Computed values

r2SCAN run on Co substituting for Al at the coincidence interface of NiAl(110) with O-terminated α-quartz SiO2(0001), substituting on the most compressed Al site, one solute atom per 1.74 nm², matched at 15:8 surface cells, rotated by 30°, SiO2 strained by 2.9% and 0.8% (remark: not checked against measurements; an idealized interface, with no sites tried inside the SiO2; the partner has distorted) finished: solute segregation energy, referenced to a substitutional site in bulk NiAl (negative values favour segregation) = 1.46 eV
RPBE run on substitutional Ti_Ni at the coincidence boundary between NiAl (110) and N-terminated wz-AlN (000-1), one solute atom per 0.93 nm², with AlN strained 3.7% and -2.7% to fit a 8:11 surface-cell match at 12.4° rotation (remark: not checked against measurements; an idealized interface, with no sites tried inside the AlN) finished: energy of the solute at its most stable segregation site minus that on a substitutional site in bulk NiAl = -1.86 eV
PBEsol run on Mn substituting for Al at the Σ5 (210)[001] symmetric tilt grain boundary in CsCl-type NiAl, one solute atom per 0.73 nm² (remark: not checked against measurements) finished: energy of the solute at its most stable segregation site minus that on a substitutional site in bulk NiAl = -0.26 eV